DFT-r2SCAN gives ErOsGa3 [Pm-3m] (remark: 4f moments left out) a magnetic moment per atom of 0.00 μB per atom. r²SCAN+rVV10 predicts that CuMgInTe3 [Cm] has a magnetic moment per atom of 0.00 μB per atom. DFT-r2SCAN gives CaCu5-type ThNi5 a magnetic moment per atom of 0.23 μB per atom. DFT-r2SCAN gives K2Mg2Si2O7 [P-31m] a magnetic moment per atom of 0.00 μB per atom. DFT-r2SCAN gives trigonal CaCd2Sb2 [P-3m1, no. 164] a magnetic moment per atom of 0.00 μB per atom. r²SCAN+U gives monoclinic Mn2O(BO3) [P21/c, no. 14] a magnetic moment per atom of 0.00 μB per atom. DFT-r2SCAN gives CaSiO3 [Pbca] a magnetic moment per atom of 0.00 μB per atom. r²SCANh predicts that monoclinic CaAl2O4 [P21/m, no. 11] has a magnetic moment per atom of 0.00 μB per atom. r²SCAN+U gives orthorhombic ZnFeCrO4 [Imma, no. 74] a magnetic moment per atom of 0.29 μB per atom. DFT-HSE06 gives orthorhombic LiRhHfO4 [Imma, no. 74] a magnetic moment per atom of 0.00 μB per atom. DFT-r2SCAN predicts that rhombohedral Na2Sr2Ag15 [R-3m, no. 166] has a magnetic moment per atom of 0.00 μB per atom. DFT-r2SCAN predicts that monoclinic Rb2NdP5O15 [Cc, no. 9] (remark: 4f moments left out) has a magnetic moment per atom of 0.00 μB per atom.